DFT results

Ni2Cu13 [P-1], (100) surface, 8.1 Å film / HSE06 (remark: doubtful: it includes the strain energy of another functional's geometry) / surface formation energy: 1.7 J m⁻²
orthorhombic BaLaNO [Pmc2₁], neutral oxygen vacancy (V_O), vs. pure elements, 32 atoms/cell / r2SCAN (remark: doubtful: it relaxed to a cell whose proportions differ from the given one's by over 8%) / formation energy: 6.1 eV